DFT results

HSE06 + transition-state theory with a kT/h prefactor run on near-interface Ga dangling bond with three N back-bonds at SiO2 on both polar faces of Al0.25Ga0.75N, 0.6 Å into the Al0.25Ga0.75N from interface 1, the metal face, (0001), of Al0.25Ga0.75N against SiO2, total charge 0, reaction: among the atoms of Ga-Cl + H2O, a step that breaks Al-Cl and forms Al-O (remark: one path at one site in one model; a more direct path may be much lower; not checked against measurements) finished: log₁₀ k₋ (k₋ in s⁻¹) at 125 °C = -10.4, log₁₀ k₋ (k₋ in s⁻¹) at 400 °C = -0.6